Simulation summary

* initially clean Ge(100)-p(2×2) (asymmetric dimers) with 7.8 F/nm² added, recoil ejection of F from the surface, outermost F atom with 1 F-Ge bond to the surface, 5.425 eV recoil along the outward surface normal, 1.28 nm² cell, 0 K, single trajectory: r2SCAN molecular dynamics greatest force pulling the F back 3.95 eV/Å, rise of the F at the greatest force 0.44 Å, angle of its flight from the normal (as the F comes clear) 6 degrees, kinetic energy of its lateral motion (as the F comes clear) 0.01 eV, kinetic energy of the slab (as the F comes clear) 0.23 eV, largest displacement in the slab (as the F comes clear) 0.43 Å